Within r²SCAN+rVV10, a single Ru adatom on one layer of pseudomorphic Rh on Ru(0001) (remark: this method missed its lab check on metal adatoms; the added element's arrangement is assumed) is found to have a ΔE_ads from the free atom (negative = exothermic) of -4.559 eV.
Within rev-vdW-DF2, a single Cu atom adsorbed on the bare Ta-terminated θ-TaN(0001) surface (remark: the same calculation in r2SCAN+rVV10 missed its lab check on metal adatoms) is found to have a ΔE_ads from the free atom (negative = exothermic) of -3.752 eV.
a single Mo adatom on Ta(110) covered by one pseudomorphic Ti layer was studied in RPBE (remark: the same calculation in r2SCAN+rVV10 missed its lab check on metal adatoms; the added element's arrangement is assumed), where its ΔE_ads from the free atom (negative = exothermic) equals -3.985 eV.
an individual copper adatom on a two-monolayer pseudomorphic tantalum film on W(110) was studied in r²SCAN+rVV10 (remark: this method missed its lab check on metal adatoms; the added element's arrangement is assumed), where its ΔE_ads from the free atom (negative = exothermic) equals -4.118 eV.
F/Cu(111) (single adatom) was studied in GGA-PBEsol (remark: not checked against measurements), where its ΔE_ads from the free atom (negative = exothermic) equals -4.133 eV.
Within rev-vdW-DF2, an isolated Al adatom on graphene (remark: the same calculation in r2SCAN+rVV10 missed its lab check on metal adatoms) is found to have a ΔE_ads from the free atom (negative = exothermic) of -1.105 eV.
Within r²SCAN+rVV10, an isolated Co atom on bare Si(100) with tilted surface dimers in p(2×2) order (remark: this method missed its lab check on metal adatoms; the adatom is metastable, as it's lower once it enters or rearranges the surface; it lies within the top layers, so is no ordinary adatom) is found to have a ΔE_ads from the free atom (negative = exothermic) of -3.888 eV.
Within GGA-PBEsol, Ru/Os(0001) (single adatom) (remark: the same calculation in r2SCAN+rVV10 missed its lab check on metal adatoms; functionals disagree on its spin) is found to have a ΔE_ads from the free atom (negative = exothermic) of -6.595 eV.